Ti2RuMoN2 (space group Imm2) by DFT-PBEsol => speed of sound (longitudinal, polycrystalline) 7.406 km s⁻¹, transverse elastic wave velocity in the polycrystal 4.024 km s⁻¹, θ_D from elastic constants 594.2 K
SiSn (space group P63mc), +2% biaxial strain in the (0001) plane by GFN1-xTB (tight binding) => lowest zone-centre optic mode frequency (negative when imaginary) 22.58 1/cm
PdCo8 (space group I4/mmm) by PET-OMat-S (machine-learned potential) => polycrystalline shear modulus in the Voigt-Reuss-Hill approximation 88.27 GPa, VRH-averaged elastic modulus E 226.3 GPa, C11 315.4 GPa, C12 65.40 GPa, C13 138.3 GPa, C33 241.6 GPa
KAsS2 (space group P-3m1) by BEEF-vdW => C13 22.80 GPa, C33 87.04 GPa, C44 24.90 GPa, isotropic Poisson ratio (VRH) 0.242, speed of sound (longitudinal, polycrystalline) 5.072 km s⁻¹, transverse elastic wave velocity in the polycrystal 2.961 km s⁻¹